DFT results

[DFT-r2SCAN] W2AlCoO8 in P-1, no. 2: Θ_CW = -71 K